{"compound": "Co2Mn3Ni", "space_group": "P-3m1", "system": "(0001) slab", "method": "r²SCAN", "WF [eV]": 3.99}
{"compound": "B4Ti4Zn", "space_group": "Immm", "method": "r²SCAN", "compression modulus [GPa]": 193}
{"compound": "Pb4TiSn2TeO13", "space_group": "P21", "system": "(110) surface", "method": "r²SCAN", "remark": "may be polar", "E_surf [J/m²]": 0.97}
{"compound": "MgP4Si2Zn", "space_group": "Pc", "method": "an optimally tuned hybrid (PBE-based)", "tuned short-range Hartree–Fock exchange fraction [%]": 26.2, "WF spread Ω for the orbital used to tune the hybrid [Å²]": 2.72}